gaseous TeCl(OSiMe3), name: chloro(trimethylsiloxo)tellurium | ωB97M-V//ωB97X-D3(BJ) | Te 5p AO contribution to the excess-electron MO (optimized anion): 84 % | Cl 3p AO contribution to the excess-electron MO (optimized anion): 9 % | O 2p AO contribution to the excess-electron MO (optimized anion): 6 % | rms radius of the anion orbital holding the extra electron after geometry relaxation: 1.8 Å